Simulation summary

When Y$_{2}$Pt$_{4}$Ga$_{5}$ (space group Fmmm) is calculated with DFT-r2SCAN, the 450 nm reflectance is 44 %, the 550 nm reflectance is 49 %, the 633 nm reflectance is 53 % and the 650 nm reflectance is 54 %. We ran DFT-r2SCAN on Zr3Pt4 (space group R-3) and found that its 450 nm reflectance is 45 %, its 550 nm reflectance is 51 %, its 633 nm reflectance is 54 % and its 650 nm reflectance is 55 %. When Heusler ScPd$_{2}$Sn (space group Fm-3m) is calculated with DFT-r2SCAN, the 450 nm reflectance is 33 %, the 550 nm reflectance is 41 %, the 633 nm reflectance is 57 % and the 650 nm reflectance is 60 %. When TiPt3Al (space group C2/c) is calculated with DFT-r2SCAN, the 450 nm reflectance is 50 %, the 550 nm reflectance is 51 %, the 633 nm reflectance is 57 % and the 650 nm reflectance is 57 %. When Sr$_{2}$In$_{3}$Ga$_{4}$Al (space group P-4m2) is calculated with DFT-r2SCAN, the 450 nm reflectance is 63 %, the 550 nm reflectance is 59 %, the 633 nm reflectance is 60 % and the 650 nm reflectance is 60 %. We ran DFT-r2SCAN on Ca5Pd4Pt (space group P4/mmm) and found that its 450 nm reflectance is 49 %, its 550 nm reflectance is 68 %, its 633 nm reflectance is 75 % and its 650 nm reflectance is 75 %. We ran r2SCAN+rVV10 on NiGaTe (space group R-3m) and found that its 450 nm reflectance is 45 %, its 550 nm reflectance is 41 %, its 633 nm reflectance is 46 % and its 650 nm reflectance is 47 %. When PbNb3S6 (space group P63/mcm) is calculated with DFT-r2SCAN, the 450 nm reflectance is 34 %, the 550 nm reflectance is 35 %, the 633 nm reflectance is 37 % and the 650 nm reflectance is 37 %. We ran DFT-r2SCAN on BaMgAu$_{2}$In (space group I-4m2) and found that its 450 nm reflectance is 54 %, its 550 nm reflectance is 62 %, its 633 nm reflectance is 71 % and its 650 nm reflectance is 72 %. We ran DFT-r2SCAN on HfRu$_{4}$Sn$_{3}$ (space group I4/mmm) and found that its 450 nm reflectance is 46 %, its 550 nm reflectance is 48 %, its 633 nm reflectance is 48 % and its 650 nm reflectance is 48 %. We ran r2SCAN+rVV10 on Y$_{6}$CTe$_{5}$ (space group C2/m) and found that its 450 nm reflectance is 28 %, its 550 nm reflectance is 21 %, its 633 nm reflectance is 20 % and its 650 nm reflectance is 21 %. When LiNiH3 (space group Pm-3m) is calculated with DFT-r2SCAN, the 450 nm reflectance is 76 %, the 550 nm reflectance is 77 %, the 633 nm reflectance is 71 % and the 650 nm reflectance is 67 %. We ran DFT-r2SCAN on Nb$_{2}$IrSi$_{2}$ (space group P4/mbm) and found that its 450 nm reflectance is 50 %, its 550 nm reflectance is 50 %, its 633 nm reflectance is 49 % and its 650 nm reflectance is 49 %. We ran DFT-r2SCAN on LaAuAs (space group P63/mmc) and found that its 450 nm reflectance is 46 %, its 550 nm reflectance is 39 %, its 633 nm reflectance is 47 % and its 650 nm reflectance is 50 %. We ran DFT-r2SCAN on ScAuZn2 (space group F-43m) and found that its 450 nm reflectance is 45 %, its 550 nm reflectance is 47 %, its 633 nm reflectance is 62 % and its 650 nm reflectance is 66 %. We ran DFT-r2SCAN on LaRhPN (space group P4/nmm) and found that its 450 nm reflectance is 32 %, its 550 nm reflectance is 27 %, its 633 nm reflectance is 31 % and its 650 nm reflectance is 32 %. When BaCu5As3 (space group Cmcm) is calculated with DFT-r2SCAN, the 450 nm reflectance is 44 %, the 550 nm reflectance is 41 %, the 633 nm reflectance is 36 % and the 650 nm reflectance is 36 %. When LiScAgIn (space group F-43m) is calculated with DFT-r2SCAN, the 450 nm reflectance is 41 %, the 550 nm reflectance is 48 %, the 633 nm reflectance is 49 % and the 650 nm reflectance is 50 %. When YRu$_{2}$P$_{2}$ (space group I4/mmm) is calculated with DFT-r2SCAN, the 450 nm reflectance is 40 %, the 550 nm reflectance is 45 %, the 633 nm reflectance is 47 % and the 650 nm reflectance is 47 %. When ZrNiSb (space group P-6m2) is calculated with DFT-r2SCAN, the 450 nm reflectance is 41 %, the 550 nm reflectance is 48 %, the 633 nm reflectance is 46 % and the 650 nm reflectance is 45 %. We ran DFT-r2SCAN on TiRuAl (space group Cmcm) and found that its 450 nm reflectance is 48 %, its 550 nm reflectance is 51 %, its 633 nm reflectance is 50 % and its 650 nm reflectance is 50 %. We ran r2SCAN+rVV10 on Y3Ag3SnSe8 (space group R-3m) and found that its 450 nm reflectance is 32 %, its 550 nm reflectance is 30 %, its 633 nm reflectance is 27 % and its 650 nm reflectance is 26 %. When Ca$_{2}$Zn$_{4}$InGe$_{3}$ (space group P-4m2) is calculated with DFT-r2SCAN, the 450 nm reflectance is 57 %, the 550 nm reflectance is 49 %, the 633 nm reflectance is 50 % and the 650 nm reflectance is 50 %. We ran DFT-r2SCAN on trinickel silicide (space group I4/mmm) and found that its 450 nm reflectance is 55 %, its 550 nm reflectance is 61 %, its 633 nm reflectance is 64 % and its 650 nm reflectance is 64 %. We ran DFT-r2SCAN on Zr2Ti3Co2 (space group C2/m) and found that its 450 nm reflectance is 56 %, its 550 nm reflectance is 56 %, its 633 nm reflectance is 57 % and its 650 nm reflectance is 59 %. We ran DFT-r2SCAN on Ce$_{2}$RhN$_{3}$ (space group Immm) and found that its 450 nm reflectance is 37 %, its 550 nm reflectance is 36 %, its 633 nm reflectance is 49 % and its 650 nm reflectance is 49 %. When Ti$_{8}$CuAg$_{3}$ (space group P4/mmm) is calculated with DFT-r2SCAN, the 450 nm reflectance is 59 %, the 550 nm reflectance is 61 %, the 633 nm reflectance is 60 % and the 650 nm reflectance is 61 %. When TiPd$_{2}$Cu (space group P4/mmm) is calculated with DFT-r2SCAN, the 450 nm reflectance is 55 %, the 550 nm reflectance is 51 %, the 633 nm reflectance is 56 % and the 650 nm reflectance is 57 %. We ran DFT-r2SCAN on Zr$_{2}$V$_{3}$Rh (space group R-3m) and found that its 450 nm reflectance is 55 %, its 550 nm reflectance is 64 %, its 633 nm reflectance is 66 % and its 650 nm reflectance is 67 %. We ran DFT-r2SCAN on YbCdPb (space group P-62m) and found that its 450 nm reflectance is 61 %, its 550 nm reflectance is 60 %, its 633 nm reflectance is 59 % and its 650 nm reflectance is 59 %. When SrIr$_{3}$Ge$_{2}$ (space group P6/mmm) is calculated with DFT-r2SCAN, the 450 nm reflectance is 48 %, the 550 nm reflectance is 64 %, the 633 nm reflectance is 61 % and the 650 nm reflectance is 62 %. When LaPtAu (space group Imm2) is calculated with DFT-r2SCAN, the 450 nm reflectance is 45 %, the 550 nm reflectance is 42 %, the 633 nm reflectance is 41 % and the 650 nm reflectance is 41 %.